| Crystal | Functional | Remark | Result |
|---|---|---|---|
| P21/m TaSe3(001) on P63/mmc Cr2AlC(0001) | r2SCAN+rVV10 | - | work of separation 2.62 J/m²; shortest distance across 2.37 Å; contact potential 0.865 eV |
| cubic CdS(110) with an IrO₂(101) overlayer | r2SCAN+rVV10 with HSE06 band edges | this method failed a lab check: a barrier's change between two metals on one substrate | electron barrier 0.513 eV; hole barrier 1.60 eV |